LaCoSi (space group P4/nmm) by GGA-PBEsol => formation energy per atom -0.73 eV/atom
Y4NS3 (space group #139) by r²SCAN => formation energy per atom -2.12 eV/atom
SnSi6C (space group #8) by r2SCAN+SOC => formation energy per atom 0.22 eV/atom
BaAlGaSiSe6 (space group #1) by r²SCAN => formation energy per atom -1.13 eV/atom
BiSb3Se6 (space group Pm) by SCAN+rVV10 => formation energy per atom -0.26 eV/atom
ScInS2 (space group #194) by PBEsol+D3(BJ)-ATM => formation energy per atom -1.46 eV/atom
Zr3Cu2AuAl3 (space group #189) by SCAN => formation energy per atom -0.66 eV/atom
Mg4BeCdTe6 (space group #8) by optPBE-vdW => formation energy per atom -0.75 eV/atom
MgTaRh2 (space group I4/mmm) by HSE06 (remark: doubtful: it includes the strain energy of another functional's geometry) => formation energy per atom -0.76 eV/atom
BaPdO3 (space group #186) by SCAN+rVV10 => formation energy per atom -1.80 eV/atom
ordered La2S2Te0.5Se0.5 (space group #12) by r²SCAN => formation energy per atom -2.35 eV/atom
MgZrRhAl (space group F-43m) by HSE06 => formation energy per atom -0.73 eV/atom
V3ReW2P6 (space group #162) by r²SCAN => formation energy per atom -0.64 eV/atom
NbW2CN2 (space group #38) by LAK (remark: doubtful: it includes the strain energy of another functional's geometry) => formation energy per atom -0.38 eV/atom
CuHgTlTe3 (space group #8) by GGA-PBEsol => formation energy per atom -0.09 eV/atom
Rb2AsPSe6 (space group #44) by PBEsol+D3(BJ) (remark: doubtful: it relaxed to a cell whose proportions differ from the given one's by over 8%) => formation energy per atom -0.42 eV/atom
Lu2Sn2O7 (space group Fd-3m) by optB88-vdW (remark: doubtful: it includes the strain energy of another functional's geometry) => formation energy per atom -2.83 eV/atom
LaY3Se6 (space group Fdd2) by PET-OMAD-S (machine-learned potential) => formation energy per atom -1.86 eV/atom
LaPdPb (space group P63mc) by optPBE-vdW => formation energy per atom -0.70 eV/atom
BaCdBiBr (space group R-3m) by optB88-vdW => formation energy per atom -1.23 eV/atom
Cd3AlB8 (space group #191) by GGA-PBEsol => formation energy per atom 0.34 eV/atom
Mo2IrNiCu2Al2 (space group #115) by PET-OMat-S (machine-learned potential) (remark: doubtful: it relaxed to a cell whose proportions differ from the given one's by over 8%) => formation energy per atom -0.11 eV/atom
TaMo2Si2C5 (space group #156) by vdW-DF-cx => formation energy per atom 0.16 eV/atom
NaAgPtF6 (space group P312) by PET-MAD-S 1.6+D3(BJ) (machine-learned potential) => formation energy per atom -1.84 eV/atom